Compound; Space group; Functional; Long-wavelength refractive index; Electronic contribution to the dielectric constant; Index of refraction at 589 nm; Birefringence in the long-wavelength limit; Optical anisotropy Δn (589 nm); Threshold energy for direct absorption of 1 per micrometer [eV]
LaBi₅O₉; Cm, no. 8; r2SCAN shifted to the HSE06 gap; 2.35; 5.53; 2.48; 0.070; 0.089; 2.78